dielectric-dependent range-separated hybrid r²SCAN gives an adatom of Ti on the Se face of free-standing Janus 2H-WSSe monolayer (remark: such values missed their lab check) a double donor level (2+/+) above Ev of 0.14 eV, a double donor level (2+/+) below Ec of 2.62 eV and a (+2/+1) transition level referenced to vacuum of -5.98 eV.

HSE06 ΔSCF on r²SCAN+rVV10 geometries gives a C atom (bonded to 3 H and C) of intact adsorbed EtOH on pristine p(2×2)-reconstructed Ge(100) with buckled dimers (coverage = 0.78/nm2) (remark: not checked against measurements) a core-level C 1s binding-energy shift (relative to C bonded to 3 H and C in gaseous EtOH) of -0.29 eV.

optB88-vdW//rev-vdW-DF2 predicts that the reaction SiH3N(CH3)2* → SiH2N(CH3)2* + H* on Ru/Si-terminated CsCl-type RuSi(110) (remark: not checked against measurements) has a reaction energy with each species adsorbed separately of -0.10 eV.

PBE0-D3(BJ)//ωB97X-D3(BJ) gives gaseous WH2F2⁻ (quartet, anion of: difluorodihydridotungsten) (remark: a ground state's spin is unsure) an electronic energy of the doublet relative to the quartet of 0.23 eV.

HSE06 on r²SCAN geometries gives an O atom (bonded to 2 In and 2 Ga; 3.31 Å from the defect) at interstitial H (charge -1; as H on metal; nearest metals In at 1.8 Å, In at 2.0 Å, Ga at 3.3 Å, Ga at 3.4 Å and Ga at 3.5 Å) in In-Ga-O in the amorphous phase (In:Ga at. ratio 3:1) (remark: such values missed their lab check; a learned potential made the glass; usually not the lowest form at this charge; includes a lasting rearrangement of the glass) a ¹⁷O quadrupolar coupling constant C_Q of 3.53 MHz.

r²SCAN+rVV10 gives a single Rh adatom on one-layer MoSe2 (without surface reaction) (remark: this method missed its lab check) a binding energy relative to the free atom (positive = bound) of 2.69 eV.

r²SCAN on r²SCAN+rVV10 geometries predicts that a free-standing (101) film of 2 cation layers cut from tetragonal (P42/nmc) HfO2 (indexed on a 3.6 × 3.6 × 5.2 Å cell, with 4 H2O taken up on each face per 45 Å² cell) (remark: not checked against measurements; it may have no barrier to the lower form; sensitive to the arrangement of H; only metastable) has an absolute difference in E_vac between the top and bottom surfaces of 0.00 eV.

HSE06 predicts that phosphorus incorporated on the nitrogen sublattice adjacent to interstitial nitrogen in wurtzite GaN (space group P63mc, #186) (most stable geometry for each charge state) (remark: not checked against measurements) has a lowest principal value of the force dipole tensor at defect charge q = +1, Fermi level at the top of the valence band (positive when it dilates the crystal) of 10.9 eV, an elastic dipole tensor, middle principal component, q = +1, EF at VBM, positive if the defect expands the lattice of 20.8 eV and a largest principal value of the elastic dipole tensor in charge state +1 with the Fermi level at the VBM (positive for lattice expansion) of 36.4 eV.